Compound, Symmetry, Case, Functional, Remark, net spin moment [μ_B/atom], experimental value
IrFe6Ru2, Immm, -, DFT-PBEsol, doubtful, 0.39, -
RuTaPb2O6, R-3, "(11-20) surface plane, 11.3 Å thick film", DFT-r2SCAN, -, 0.10, -
Fe2Ge, P-62m, "(10-10) surface plane, 5.7 Å thick film", DFT-PBEsol, -, 1.46, -
NiPtF2, R-3m, "(11-20) surface plane, 7.0 Å thick film", DFT-PBEsol, -, 0.68, -
Fe3Si, P63/mmc, -, DFT-HSE06, -, 1.92, "Fe3Si (D0_3 (AlFe3 type), Fm-3m): saturation moment per atom = 1.21 μB (6.5 K)"
CuNi8, I4/mmm, "(110) surface plane, 20.8 Å thick film", DFT-r2SCAN, -, 0.63, -
Co4IrFe, Pmmm, "(110) surface plane, 4.1 Å thick film", DFT-r2SCAN, not the ground state, 1.83, -
Sn4MnTe4Se, I4, -, DFT-PBEsol, -, 0.50, -